Calculated properties

| Compound | Symmetry | Case | Functional | Remark | Result |
|---|---|---|---|---|---|
| Cu | Fm-3m | cleavage through a sheet of Ru on Cu sites in the (100) plane, 3.92 Ru per nm² or 1 per 4 primitive cells of the plane, neutral cell, cut between atomic planes 1.79 Å apart | r2SCAN+rVV10 on r2SCAN geometries | not checked against measurements | relaxed work of separation W_sep (both surfaces combined) 4.39 J m⁻² |
| monoclinic ZrO2 | P21/c | N on O's site next to N on O's site, charge +3, spin 1/2, on the O site with 3 Zr at a mean 2.09 Å and the O site with 3 Zr at a mean 2.09 Å, about C1 symmetry, nucleus: Zr with 6 O at 2.04 to 2.26 Å and 1 N at 2.49 Å, 2.49 Å from the atom with the most spin | r2SCAN on HSE06 geometries | the isotropic part is numerically unsure by about 3 MHz; the isotropic part lacks core polarization; in a test radical the isotropic part was over 25% off the all-electron value | ⁹¹Zr isotropic hyperfine coupling constant -11.2 MHz |